MACE-MPA-0 (machine-learned potential) run on TlCaCl3 in No. 221, constrained to the CsCaCl3 lattice (remark: without LO-TO splitting) finished: highest-frequency Γ mode without LO–TO splitting = 228 cm⁻¹